DFT results

HSE06 (our DFT code, free layers: 2, layers: 4, spin orbit: False) predicts that O/Ir(1 ML)/Pd(111) (ε = +0.5%) has a ΔE_ads(O, θ = 1/4 ML) of -2.59 eV and a Δφ(θ = 1/4 ML) of 0.30 eV.

r2SCAN (VASP, free layers: 2, k points: 12, layers: 4) predicts that oxygen on Pt(111) at +2.4% strain has a ΔE_ads(O, θ = 1/4 ML) of -1.44 eV.

RPA (VASP, free layers: 2, k points: 12, layers: 4) gives oxygen on the (0001) face of technetium subjected to -2% strain a ΔE_ads(O, θ = 1/4 ML) of -3.44 eV and a differential Ead of O (θ from 1/4 to 1/2 ML) of -3.19 eV.

the mean of r2SCAN and BEEF-vdW predicts that oxygen on a monolayer of W on Ru(0001) at +1% strain has a ΔE_ads(O, θ = 1/4 ML) of -4.26 eV, a Δφ(θ = 1/4 ML) of -0.12 eV and a layer inversion energy for the two outermost layers under adsorbed oxygen of 0.41 eV per atom.

r2SCAN (our DFT code, free layers: 2, k points: 12, layers: 4) predicts that oxygen adsorbed on a Rh bilayer on Ru(0001) at a strain of +1.4% has a ΔE_ads(O, θ = 1/4 ML) of -2.38 eV and a differential Ead of O (θ from 1/4 to 1/2 ML) of -1.63 eV.

BEEF-vdW (VASP, free layers: 2, k points: 18, layers: 4) gives oxygen on Ni(111) at +1.5% strain a ΔE_ads(O, θ = 1/4 ML) of -2.20 eV and a Δφ(θ = 1/4 ML) of 0.85 eV.

RPA (GPAW) predicts that oxygen on Mo_ML/Ag/Au(111) has a ΔE_ads(O, θ = 1/4 ML) of -4.82 eV.

the mean of r2SCAN and BEEF-vdW predicts that oxygen on the (0001) face of rhenium subjected to -3% strain has a ΔE_ads(O, θ = 1/4 ML) of -3.32 eV, a differential Ead of O (θ from 1/4 to 1/2 ML) of -3.21 eV, a ΔE_ads(O, 1/2 → 1 ML) of -2.83 eV, a Δφ(θ = 1/4 ML) of 0.10 eV, an ω⊥ of adsorbed O at θ = 1/4 ML of 563 cm-1 and a layer inversion energy for the two outermost layers under adsorbed oxygen of 0.00 eV per atom.